{"compound": "C diffusion along the Ir(111)/Ti-terminated TiN(111) coincidence interface", "system": "matched at 16:13 surface cells, rotated by 13.9°, TiN strained by 0.8% and 0.8%", "method": "RPBE", "remark": "the same calculation in r2SCAN missed its lab check; an idealized interface; metastable, as the host can rebuild around the defect", "relative energy of substitutional C, referenced to the most stable C state there [eV]": 2.18}
{"compound": "interstitial H near the interface of SiO2 on GaN(1-100)", "system": "2.9 Å into the amorphous SiO2 from interface 2, bonded to 1 O at charge +1, bonded to 2 Ga at charge -1", "method": "HSE", "remark": "one site in one model; a metastable level; its depth differs with its charge; this method missed its lab check", "0/-1 trap level above the GaN valence band edge [eV]": 2.39, "E_CBM(GaN) − ε(0/-1) [eV]": 0.82, "E(0/-1) − EV, with EV of amorphous SiO₂ [eV]": 3.57, "(0/-1) charge transition level below the CBM of amorphous SiO₂ [eV]": 3.90}
{"compound": "monoclinic zirconium(IV) oxide", "space_group": "P2₁/c, no. 14", "system": "Ta–Ga defect pair (Ta_Zr–Ga_Zr), charge +1, spin 1/2, about C1 symmetry, nucleus: O with 3 Zr at 2.04 to 2.18 Å, 2.93 Å from the atom with the most spin", "method": "HSE", "remark": "a lower, rearranged state exists", "site-projected net spin of p character (PAW sphere) [electrons]": 0.021}
{"compound": "a-InGaZnO (In:Ga:Zn = 4:1:1)", "system": "O atom (bonded to 1 In, 1 Ga and 1 Zn; 2.88 Å from the defect) at interstitial H (charge -1; as a hydroxyl; nearest metals In at 2.4 Å, Ga at 2.5 Å, In at 2.5 Å, In at 2.6 Å and Zn at 2.7 Å)", "method": "LAK on r2SCAN geometries", "remark": "such values missed their lab check; a learned potential made the glass; it may ionize in a larger cell; metals trap two of the electrons, and in HSE06 such forms are almost never as stable as charge +1; includes a lasting rearrangement of the glass", "C_Q (e²qQ/h) of ¹⁷O [MHz]": 5.00}
{"compound": "hydrogen-terminated (100) surface of Si₀.₅Ge₀.₅ in the 2×1 reconstruction, each dimer atom singly capped, following adsorption of 13.1 oxygen atoms per square nanometer", "system": "removal of one surface atom as SiO(g), 1.23 nm² cell", "method": "HSE06//r2SCAN+rVV10", "remark": "not checked against measurements; a rebuilt layer, which a real surface needn't reach; an upper bound; one random arrangement of the alloy", "ΔE_rem (minimum over sites found, any ligands supplied by the surface) [eV]": 4.50}
{"compound": "aqueous cleavage of the Si-O bond of Si(CH=CH2)(CH3)2-OSiH3 (a cluster model of a silylated oxide or low-k film) by HF with H3O⁺", "system": "3 further explicit waters, etchant at 1 mol/L, its parts already together, direct path with no adduct", "method": "r2SCAN-D4/SMD//B3LYP-D4", "remark": "this method missed its lab check", "ΔG‡(25 °C, largest rise from reactants or any earlier minimum) [kJ/mol]": 83.7, "log₁₀(k_TST/s⁻¹) per bond (25 °C, [preassociated etchant] = 1 M)": -1.9}
{"compound": "a-InGaZnO (In:Ga:Zn = 1:4:1)", "system": "mean spectrum of 64 random O atoms, defect-free, 1 eV broadening, energy scale calibrated to ZnO's measured peak", "method": "r2SCAN with half a core hole", "remark": "such values missed their lab check; a learned potential made the glass", "photon energy at which the O K-edge absorption cross section first reaches 0.25 Mb [eV]": 532.44, "intensity-weighted mean energy of the O K-edge absorption (528–548 eV) [eV]": 539.13, "location of the 1st of 2 maxima in the O K-edge absorption cross-section [eV]": 535.4, "O K-edge XAS peak position (peak 2 of 2) [eV]": 538.0}
{"compound": "zinc-blende ZnSe", "system": "Al substituting for Zn (Al_Zn), charge +1", "method": "HSE", "on-site IFC of Al (isotropic) [eV/Å²]": 10.4}
{"compound": "a-InGaZnO (In:Ga:Zn = 2:3:1)", "system": "O atom (bonded to 1 In and 2 Ga; 3.76 Å from the defect) at interstitial H (charge -1; as a hydroxyl; nearest metals Zn at 2.4 Å, In at 2.5 Å, In at 2.5 Å, Ga at 2.7 Å and Ga at 2.7 Å)", "method": "HSE06 on r2SCAN geometries", "remark": "such values missed their lab check; a learned potential made the glass; metals trap two of the electrons, and in HSE06 such forms are almost never as stable as charge +1", "C_Q (e²qQ/h) of ¹⁷O [MHz]": 3.96}
{"compound": "tetragonal rutile tin(IV) oxide", "system": "Cr substituting for Sn (Cr_Sn), charge 0, spin 1, about D2h symmetry, nucleus: Sn with 6 O at 2.05 to 2.11 Å, 3.68 Å from the atom with the most spin, mean of 4 alike", "method": "HSE", "spin density integrated over the atom's Voronoi cell [electrons]": 0.002, "site-projected net spin of s character (PAW sphere) [electrons]": 0.001, "site-projected net spin of p character (PAW sphere) [electrons]": 0.002}
{"compound": "α-cristobalite SiO2(101) with 4.9 single silanols per nm²", "system": "etch step (*O)SnF3 + HF(g) → *OH + SnF4(g) (HF breaking the last Sn-O back bond; once the site has reacted with 2 HF; Sn in place of the reacting Si atom; the site also has a dative bond to *OH), 1.63 nm² cell", "method": "RPBE//r2SCAN+rVV10", "remark": "not checked against measurements", "adsorption energy ΔE_ads of the unreacted species (more negative = more strongly bound) [eV]": -0.38, "E_rxn (non-interacting products minus non-interacting reactants) [eV]": -0.11, "net energy change from separated reactants to separated products at the best site located [eV]": -0.19, "adsorbed product complex energy with respect to the isolated reactants [eV]": 0.11, "desorption energy of the gas-phase product [eV]": -0.23}
{"compound": "aqueous [Pd(C2H7NO)2]²⁺", "system": "square planar, singlet, ligand bound by 2 alcohol OH and 2 amine N, protonated at coordinated alcohol O ×2; ligand, in any protonation state: ethanolamine", "method": "B3LYP-D4/C-PCM with no outer waters", "r(Pd–N_amine) [Å]": 2.026, "Pd–OH (ligand alcohol) bond distance [Å]": 2.090}
{"compound": "substitutional Zr on the Mo site in amorphous MoN", "system": "mean over sites", "method": "RPBE on r2SCAN geometries", "remark": "not checked against measurements; a learned potential made the glass; the glass settled further at some sites", "site-substitution energy against elemental bulk Zr and Mo [eV]": -1.82}
{"compound": "a-InGaZnO (In:Ga:Zn = 10:1:1)", "system": "In atom (bonded to 5 O; 3.67 Å from the defect) at interstitial H (charge -1; as H on metal; nearest metals In at 1.8 Å, Ga at 2.3 Å, In at 2.9 Å, In at 2.9 Å and In at 3.7 Å)", "method": "HSE06 on r2SCAN geometries", "remark": "such values missed their lab check, which had only other elements; a learned potential made the glass; usually not the lowest form at this charge; the sign means little, as η is near 1", "quadrupole coupling constant C_Q of ¹¹⁵In [MHz]": 142}
{"compound": "TiBr₄···GeH₃ pre-reaction complex for gas-phase abstraction leading to TiBr₃ + GeH₃Br", "system": "doublet", "method": "ωB97X-D3(BJ)", "ΔS with respect to the free reactants at 298 K and 1 bar [J/(mol K)]": -100.2, "net charge of the first reactant fragment from Hirshfeld population analysis [e]": 0.02, "α minus β electron population on the first reactant's atoms": 0.03}
{"compound": "amorphous HfO₂ surface at a coverage of 6.7 F atoms per nm²", "system": "surface Hf atom (bonded to 4 O and 2 F, and to Cl of the adsorbate; 3.2 Å below the adsorbate-free surface's top heavy atom) beside intact adsorbed HfCl4, coverage 0.84 per nm²", "method": "PBEsol ΔSCF on r2SCAN+rVV10 geometries", "remark": "its lab check passed, but had no case like this; one small patch, and a learned potential made the glass; the surface is metastable, as it has a lower form; its calibration, in a metal, may not carry over; a bond of the surface opens; less sure for a transition metal in a compound", "EB(Hf 4f7/2) (adsorbate-free surface E_vac = 0, calibrated to one experimental line) [eV]": 22.28}
{"compound": "amorphous GeS2", "system": "reaction S-S + H2O → S-OH + H-S of one molecule with one S-S bond, at one 2.06 Å bond picked for a low transition state, with the attacked S bonded to 1 S and 1 Ge, and the leaving S to 1 S and 1 Ge at an angle of 106° to the bond", "method": "PBE0-D3(BJ) on r2SCAN+rVV10 geometries", "remark": "barely checked against measurements; a learned potential made the glass; other bonds change too; probably about 0.2 eV too low, to judge by coupled cluster on molecules", "saddle-point energy (isolated molecule + pristine glass taken as zero) [eV]": 2.07, "ΔE‡ relative to the molecule's lowest minimum beside the bond [eV]": 2.35}
{"compound": "B-ditantalum pentoxide", "space_group": "C2/c, no. 15", "system": "As substituting for Ta (As_Ta)", "method": "r²SCAN", "remark": "this charge state isn't settled", "Q_Bader(As), q = +2 [e]": 2.88}
{"compound": "the reaction SiH3Cl* → SiH2Cl* + H* on Ni/Si-terminated NiSi(111) precovered with 2.6 PF3 per nm²", "system": "1.16 nm² cell", "method": "RPBE//rev-vdW-DF2", "remark": "the clean surface's value is doubtful", "difference in gas-referenced transition-state energy between the covered and clean surfaces (covered − clean) [eV]": 0.65}
{"compound": "amorphous In-Zn oxide (In:Zn = 1:1)", "system": "O atom (bonded to 4 In; 3.53 Å from the defect) at interstitial H (charge -1; as H on metal; nearest metals Zn at 1.7 Å, In at 1.9 Å, Zn at 2.9 Å, Zn at 3.3 Å and Zn at 3.4 Å)", "method": "r²SCAN", "remark": "such values missed their lab check; a learned potential made the glass; usually not the lowest form at this charge; includes a lasting rearrangement of the glass", "C_Q (e²qQ/h) of ¹⁷O [MHz]": 2.63, "EFG asymmetry parameter η": 0.73}
{"compound": "perovskite BaZrO₃ supercell of 8 formula units with 2 Zr replaced by Y and 1 O removed", "system": "lowest arrangement found, stress-free, space group Pmm2, pseudocubic axes a ≤ b ≤ c", "method": "DFT-LDA", "remark": "not checked against measurements; includes local shifts around the defects", "average polar displacement of Zr along a [Å]": 0.000, "b component of the average Zr polar displacement [Å]": 0.028, "average c-axis polar displacement of zirconium atoms [Å]": 0.000}
{"compound": "HCHO(a) → CH₂(a) + O(a) on the Ru(0001) surface with a preadsorbed oxygen density of 11.8 atoms/nm²", "system": "1.02 nm² cell", "method": "rev-vdW-DF2", "remark": "this method missed its lab check on clean surfaces' barriers; the barrier may be too high, as the path starts above the reactants' lowest state; the layer rearranges into a higher form than its reference, and a lower one may exist", "forward barrier Ea,fwd, referenced to the adsorbed reactant [eV]": 1.31, "reverse activation energy relative to the separately adsorbed products [eV]": 1.27, "saddle-point energy with respect to the gaseous reactant [eV]": 0.80, "difference in gas-referenced transition-state energy between the covered and clean surfaces (covered − clean) [eV]": 1.36}
{"compound": "hydroxyl-covered wurtzite-type ZnO(0001) bearing 5.6 bridge-bonded OH groups per square nanometer", "system": "surface Zn atom (bonded to 3 O, and to S of the adsorbate; 1.4 Å below the adsorbate-free surface's top heavy atom) beside intact adsorbed H2S, coverage 0.92 per nm²", "method": "r2SCAN ΔSCF on r2SCAN+rVV10 geometries", "remark": "its lab check passed, but had no case like this; the slab has an unscreened polarization field; the slab's own field lowers the top's lines by roughly 0.2 eV against the substrate's; its calibration, in a metal, may not carry over; at best metastable, as a reacted form is lower; a bond of the surface opens", "EB(Zn 2p3/2) (adsorbate-free surface E_vac = 0, calibrated to one experimental line) [eV]": 1024.52}
{"compound": "non-crystalline In₂O₃", "system": "O atom (bonded to 3 In; 3.00 Å from the defect) at interstitial H (charge +1; as a hydroxyl; nearest metals In at 2.4 Å, In at 2.4 Å, In at 2.5 Å, In at 2.7 Å and In at 3.5 Å)", "method": "HSE06 on r2SCAN geometries", "remark": "such values missed their lab check; a learned potential made the glass; the structure isn't a minimum in HSE06", "C_Q (e²qQ/h) of ¹⁷O [MHz]": 4.23}
{"compound": "titanium diboride", "space_group": "P6/mmm, no. 191", "system": "Mg diffusing interstitially", "method": "r²SCAN", "remark": "not checked against measurements", "migration energy in the (001) plane [eV]": 0.62, "3D migration barrier [eV]": 1.53, "energy of the true interstitial relative to the lowest-energy configuration, in which it occupies a host site [eV]": 0.13, "diffusion barrier between interstitial sites, excluding paths that rest on a host atom's site [eV]": 0.49}
{"compound": "cubic boron monoarsenide", "system": "vacancy–Si defect pair (v_B–Si_B), in its lowest form at each charge", "method": "HSE", "remark": "the spin is unsure; not checked against measurements", "acceptor level (0/−) above Ev [eV]": 0.77, "rate of change with pressure of ET − EV for the (0/-1) level [meV/GPa]": -3, "pressure coefficient of EC − ε(0/-1) [meV/GPa]": -4}
{"compound": "amorphous In-Ga-O with In:Ga = 2:1", "system": "H on metal at an O vacancy holding two H (charge +2)", "method": "LAK on r2SCAN geometries", "remark": "such values missed their lab check, which had only other elements; a learned potential made the glass; some sites include a lasting rearrangement of the glass", "avg. absolute ²H QCC (C_Q, 8 sites) [MHz]": 0.056, "unsigned quadrupolar coupling C_Q of the ²H nucleus, lowest value among 8 sites [MHz]": 0.033, "²H C_Q magnitude (max. of 8 sites) [MHz]": 0.082, "variability (1 SD) in the magnitude of the ²H QCC (C_Q) across 8 sites [MHz]": 0.019}
{"compound": "gas-phase abstraction Ru(chd)(CO)3 + F → Ru(cyclo[CH2CHCHCHCHCH])(CO)3 + HF", "system": "chd: 1,3-cyclohexadiene", "method": "PW6B95-D3(BJ)//ωB97X-D3(BJ)", "remark": "the same calculation in ωB97M-V missed its lab check on transition metals' reaction enthalpies", "heat of reaction ΔH at 298 K [kJ/mol]": -203.5}
{"compound": "(OH + H)/Si(100)-(2×1) (one pair per dimer, all OH on one side of the row)", "system": "N atom (in a molecule with no bond to the surface; bonded to H and 2 Si; accepting an H bond from O, donating an H bond to O) of intact adsorbed SiMe3(NHSiMe3), coverage 0.85 per nm²", "method": "HSE06 ΔSCF on r2SCAN+rVV10 geometries", "remark": "not checked against measurements; the surface is metastable, as it has a lower form", "N 1s core-level shift relative to N bonded to H and 2 Si in gas-phase SiMe3(NHSiMe3) [eV]": -0.74}
{"compound": "fluorinated α-Al₂O₃ (0001) surface with an F coverage of 10.2 nm⁻²", "system": "ligand transfer F* + HI → I* + HF, which hands I to a top Al atom (originally bonded to 2 O and 2 F), 1.37 nm² cell", "method": "transition-state theory on r2SCAN+rVV10", "remark": "this method missed its lab check on barriers; a lower path may exist; the products lie above the transition state; the starting site has a lower form", "base-10 logarithm of the forward rate per unoccupied site in s⁻¹, from the gas at 1 Torr, 150 °C": 1.1, "base-10 logarithm of the forward rate per unoccupied site in s⁻¹, from the gas at 1 Torr, 250 °C": 1.3, "base-10 logarithm of the forward rate per unoccupied site in s⁻¹, from the gas at 1 Torr, 350 °C": 1.6, "log10 of the unimolecular rate constant in s⁻¹ at 150 °C, adsorbed state to transition state": 7.6, "log10 of the unimolecular rate constant in s⁻¹ at 250 °C, adsorbed state to transition state": 8.5, "log10 of the unimolecular rate constant in s⁻¹ at 350 °C, adsorbed state to transition state": 9.1}
{"compound": "2H-WSe2 (P63/mmc) with Hf on 4.17% of the W sites (6.7×10²⁰ cm⁻³)", "system": "bulk layered crystal, periodic array of neutral dopants, at the undoped r2SCAN+rVV10 lattice, no spin-orbit coupling", "method": "HSE06 on r2SCAN+rVV10 geometries", "remark": "not checked against measurements; its carriers are neither clearly free nor bound", "separation above the conduction band edge of the valley at 0.25 of the way from K to H, undoped host [eV]": 0.256, "shift on doping of the conduction valley located 0.25 of the way from K to H relative to the conduction band minimum [eV]": 0.015, "K valley depth below the valence band maximum (undoped host) [eV]": 0.190}
{"compound": "hexafluoroacetylacetone (enol form) adsorbed on clean Pd(111)", "system": "coverage 0.95 per nm², intact", "method": "r2SCAN+rVV10", "shortest C_ads–Pd_surf bond distance [Å]": 2.12, "shortest O_ads–Pd_surf bond distance [Å]": 2.15, "largest Δr(C–O) upon adsorption [Å]": 0.093, "largest change in C-C bond length on adsorption [Å]": 0.063, "largest Δr(C–F) upon adsorption [Å]": 0.015}